At the a collision-limit estimate on PBE0-D3(BJ) level, the gas-phase reaction BH2I → BH2 + I (remark: not checked against measurements) shows an upper bound on log10(k∞/s⁻¹) at 200 °C of -23.3, an upper bound on log10(k∞/s⁻¹) at 300 °C of -16.4 and an upper bound on log10(k∞/s⁻¹) at 400 °C of -11.5.

At the a collision-limit estimate on ωB97M(2)//PBE0-D3(BJ) level, the gas-phase reaction Ga(SMe)3 → Ga(SMe)2 + SMe (remark: not checked against measurements) shows an upper bound on log10(k∞/s⁻¹) at 200 °C of -17.0, an upper bound on log10(k∞/s⁻¹) at 300 °C of -10.6 and an upper bound on log10(k∞/s⁻¹) at 400 °C of -6.1.

According to a collision-limit estimate on ωB97M-V//PBE0-D3(BJ), the gas-phase reaction [AlMe2I]2 → 2 AlMe2I (remark: not checked against measurements) has an upper bound on log10(k∞/s⁻¹) at 200 °C of 6.9, an upper bound on log10(k∞/s⁻¹) at 300 °C of 9.0 and an upper bound on log10(k∞/s⁻¹) at 400 °C of 10.5.

According to a collision-limit estimate on ωB97M-V//PBE0-D3(BJ), the gas-phase reaction AsH2(OMe) → AsH2 + OMe (remark: not checked against measurements) has an upper bound on log10(k∞/s⁻¹) at 200 °C of -11.5, an upper bound on log10(k∞/s⁻¹) at 300 °C of -6.3 and an upper bound on log10(k∞/s⁻¹) at 400 °C of -2.7.

According to a collision-limit estimate on PBE0-D3(BJ), the gas-phase reaction WO3 → WO2 + O (remark: not checked against measurements) has an upper bound on log10(k∞/s⁻¹) at 200 °C of -46.8, an upper bound on log10(k∞/s⁻¹) at 300 °C of -35.6 and an upper bound on log10(k∞/s⁻¹) at 400 °C of -27.7.

At the a collision-limit estimate on ωB97M(2)//PBE0-D3(BJ) level, the gas-phase reaction In(NMe2)2(OiPr) → In(NMe2)(OiPr) + NMe2 (remark: not checked against measurements) shows an upper bound on log10(k∞/s⁻¹) at 200 °C of -6.0, an upper bound on log10(k∞/s⁻¹) at 300 °C of -1.5 and an upper bound on log10(k∞/s⁻¹) at 400 °C of 1.7.

At the a collision-limit estimate on PBE0-D3(BJ) level, the gas-phase reaction WO2(OtBu)2 → WO2(OtBu) + OtBu (remark: not checked against measurements) shows an upper bound on log10(k∞/s⁻¹) at 200 °C of -28.4, an upper bound on log10(k∞/s⁻¹) at 300 °C of -19.8 and an upper bound on log10(k∞/s⁻¹) at 400 °C of -13.8.

At the a collision-limit estimate on CCSD(T)//PBE0-D3(BJ) level, the gas-phase reaction HfCl3(NHEt) → HfCl3 + NHEt (remark: not checked against measurements) shows an upper bound on log10(k∞/s⁻¹) at 200 °C of -28.7, an upper bound on log10(k∞/s⁻¹) at 300 °C of -20.4 and an upper bound on log10(k∞/s⁻¹) at 400 °C of -14.6.

At the a collision-limit estimate on ωB97M(2)//PBE0-D3(BJ) level, the gas-phase reaction Ni(CO)3(thf) → Ni(CO)2(thf) + CO (thf: tetrahydrofuran) (remark: not checked against measurements) shows an upper bound on log10(k∞/s⁻¹) at 200 °C of 3.4, an upper bound on log10(k∞/s⁻¹) at 300 °C of 5.9 and an upper bound on log10(k∞/s⁻¹) at 400 °C of 7.7.

According to a collision-limit estimate on CCSD(T)//PBE0-D3(BJ), the gas-phase reaction AlMe2(iBu) → AlMe2 + iBu (remark: not checked against measurements) has an upper bound on log10(k∞/s⁻¹) at 200 °C of -17.0, an upper bound on log10(k∞/s⁻¹) at 300 °C of -10.6 and an upper bound on log10(k∞/s⁻¹) at 400 °C of -6.1.

At the a collision-limit estimate on r2SCAN-D4//PBE0-D3(BJ) level, the gas-phase reaction Ta(NtBu)I3 → Ta(NtBu)I2 + I (remark: not checked against measurements) shows an upper bound on log10(k∞/s⁻¹) at 200 °C of -18.4, an upper bound on log10(k∞/s⁻¹) at 300 °C of -12.0 and an upper bound on log10(k∞/s⁻¹) at 400 °C of -7.6.

According to a collision-limit estimate on ωB97M-V//PBE0-D3(BJ), the gas-phase reaction [Ga(NHMe)3]2 → 2 Ga(NHMe)3 (remark: not checked against measurements) has an upper bound on log10(k∞/s⁻¹) at 200 °C of 2.6, an upper bound on log10(k∞/s⁻¹) at 300 °C of 5.7 and an upper bound on log10(k∞/s⁻¹) at 400 °C of 7.8.

At the a collision-limit estimate on PBE0-D3(BJ) level, the gas-phase reaction AlMe(NH2)2 → AlMe(NH2) + NH2 (remark: not checked against measurements) shows an upper bound on log10(k∞/s⁻¹) at 200 °C of -28.9, an upper bound on log10(k∞/s⁻¹) at 300 °C of -20.7 and an upper bound on log10(k∞/s⁻¹) at 400 °C of -14.9.

According to a collision-limit estimate on CCSD(T)//PBE0-D3(BJ), the gas-phase reaction SiEt(OMe)3 → Si(OMe)3 + Et (remark: not checked against measurements) has an upper bound on log10(k∞/s⁻¹) at 200 °C of -23.0, an upper bound on log10(k∞/s⁻¹) at 300 °C of -15.5 and an upper bound on log10(k∞/s⁻¹) at 400 °C of -10.3.

According to a collision-limit estimate on PBE0-D3(BJ), the gas-phase reaction ScCl3(py) → ScCl3 + pyridine (py: pyridine) (remark: not checked against measurements) has an upper bound on log10(k∞/s⁻¹) at 200 °C of -0.9, an upper bound on log10(k∞/s⁻¹) at 300 °C of 2.3 and an upper bound on log10(k∞/s⁻¹) at 400 °C of 4.5.

At the a collision-limit estimate on PBE0-D3(BJ) level, the gas-phase reaction WCp2H2 → WCpH2 + Cp (remark: not checked against measurements; a ground state's spin is unsure) shows an upper bound on log10(k∞/s⁻¹) at 200 °C of -35.3, an upper bound on log10(k∞/s⁻¹) at 300 °C of -25.3 and an upper bound on log10(k∞/s⁻¹) at 400 °C of -18.2.